Computed values

Formula; Space group; System; Method; Remark; Result
Mg₃N₄W; I4̄2m; -; MACE-MPA-0 (machine-learned potential); -; average volume per atom 13.3 A^3/atom
Al₂GeMgO₆; P3̄m1; lattice parameters set to MgAl₂SnO₆ values; rev-vdW-DF2; -; "reflectivity at 589 nm 8.608 %; optical constant n at 589 nm 1.825; extinction coefficient k at 589 nm 0.086; optical constant n at 193 nm 2.123; extinction coefficient k at 193 nm 0.315"
PSe₂V₂; R3̄m; -; RPA@r2SCAN; doubtful: it includes the strain energy of another functional's geometry; ΔH_f -0.68 eV per atom
HfO₈Sn₃; C222; lattice parameters set to Sn₃GeO₈ values; SG4; -; electron band mass 0.34 m0